{"formula": "Sr2PAt", "sg": "R-3m", "case": "Si substituting for P, 1 in 7", "xc": "r2SCAN meta-GGA", "substitutional energy [eV]": 3.15}
{"formula": "In2PAs", "sg": "R3m, rhombohedral", "case": "S_P defect (site 1 of 4), 1 out of 12", "xc": "PET-OMAD-S (machine-learned potential)", "substitutional energy [eV]": -0.48}
{"formula": "Cd3Zn4Se7", "sg": "R3, rhombohedral", "case": "Hg_Cd defect, 1 out of 6", "xc": "SCAN+rVV10", "remark": "doubtful: it includes the strain energy of another functional's geometry", "substitutional energy [eV]": 0.99}
{"formula": "luzonite Cu3AsS4", "case": "Zn_As defect, 1 out of 5", "xc": "r2SCAN+SOC", "remark": "doubtful: it includes the strain energy of another functional's geometry", "substitutional energy [eV]": -1.13}
{"formula": "InAl5N5As", "sg": "P3m1, trigonal", "case": "C_N defect (site 1 of 5), 1 out of 15", "xc": "PET-OMat-S (machine-learned potential)", "substitutional energy [eV]": 2.22}
{"formula": "Rb2NaMgF6", "sg": "I4/mmm, tetragonal", "case": "Cs_Rb defect, 1 out of 6", "xc": "DFT (PBEsol)", "substitutional energy [eV]": 0.01}
{"formula": "Cr3Ge", "sg": "Pm-3n", "case": "Al substituting for Ge, 1 in 8", "xc": "DFT-LDA", "substitutional energy [eV]": 0.24}
{"formula": "Ag2SnSSe2", "sg": "Cm, monoclinic", "case": "Hg_Ag defect, 1 out of 12", "xc": "HSE06 hybrid DFT", "remark": "doubtful: it includes the strain energy of another functional's geometry", "substitutional energy [eV]": 0.89}